PdBa2GeSi2 in Pmm2 was studied in r²SCAN+rVV10, where its ρ equals 5.45 g cm⁻³, its ΔE vs. competing phases equals 22 meV atom⁻¹, its cohesive energy of the solid equals 4.44 eV/atom and its density of states at the Fermi energy equals 0.41 per eV per atom.
Within DFT (PBEsol), SnAlLa5BaO2 in P4/mmm is found to have a ΔEf of -1.43 eV/atom.
rock-salt CdS in Fm-3m was studied in DFT (PBEsol), where its bulk modulus equals 84 GPa. As measured, CdS (P63mc) has a bulk modulus of 62 GPa.
CaIr2As2 in P3221 (elements: metals) was studied in r2SCAN meta-GGA, where its lowest antisite pair formation energy equals 2.41 eV.
Within r2SCAN meta-GGA, InCdAsTe in Pmn21 is found to have a ρ of 5.64 g cm⁻³, a ΔE vs. competing phases of 28 meV atom⁻¹ and a cohesive energy of the solid of 2.60 eV/atom.
Within r²SCAN+rVV10, WSeCl4 in I4 is found to have a ρ of 4.02 g cm⁻³, a ΔE vs. competing phases of 24 meV atom⁻¹ and a cohesive energy of the solid of 3.65 eV/atom.
The Ni_Cu defect in ZnCuLiSiS4 in I-4 was studied in the study of a defect (r²SCAN, along one configuration coordinate), where its acceptor emission bandwidth at RT equals 0.29 eV and its Huang-Rhys factor of the defect equals 6.8.
ordered Ba0.2Sr0.8O in C2/m was studied in r²SCAN+rVV10, where its bulk modulus equals 91 GPa.